{"compound": "TaBO4(110) contacted by TiN(100)", "method": "r²SCAN+rVV10 with HSE06 band edges", "remark": "this method failed a lab check: a barrier's change between two metals on one substrate", "n-SBH [eV]": 0.710, "p-SBH [eV]": 4.58}
{"compound": "LaAlO3(11−20) (rhombohedral perovskite structure)/Os(0001) interface", "method": "r²SCAN+rVV10", "metal–substrate distance [Å]": 1.99}
{"compound": "AgMg(110) on LaOBr(001) (matlockite structure)", "method": "r²SCAN+rVV10", "metal–substrate distance [Å]": 3.25}
{"compound": "I4/m Nb5Te4(110) on Pnma PtSi(011)", "method": "r²SCAN+rVV10", "ideal work of separation [J m⁻²]": 0.985, "closest atomic contact across the interface [Å]": 2.51, "contact potential difference V_CPD [eV]": -1.01}